{"formula": "Hg2SeTe2Zn", "sg": "No. 119", "xc": "DFT (PBEsol)", "theoretical band gap [eV]": 0.00}
{"formula": "Pt7Ni2", "sg": "P-31m", "xc": "optB86b-vdW", "theoretical band gap [eV]": 0.00}
{"formula": "Fr6H2BrCl3", "sg": "Cm", "case": "+3% biaxial strain in the (100) plane", "xc": "r²SCAN+SOC", "theoretical band gap [eV]": 3.03}
{"formula": "As3Ba3In2P", "sg": "No. 5", "case": "under 2 GPa", "xc": "HISS", "theoretical band gap [eV]": 1.80}
{"formula": "CoIn2Sc3", "sg": "No. 123", "case": "ε_biax = -1.2% in the (110) plane", "xc": "HSE06 hybrid DFT", "theoretical band gap [eV]": 0.00}
{"formula": "beta-Li3Sb", "xc": "evGW0@PBEsol", "theoretical band gap [eV]": 1.36, "expt.": "band gap = 1.25 eV (β)"}
{"formula": "Ga2Pt2SrY", "sg": "No. 164", "xc": "vdW-DF", "theoretical band gap [eV]": 0.00}
{"formula": "InZn2", "sg": "No. 12", "xc": "DFT-LDA", "theoretical band gap [eV]": 0.00}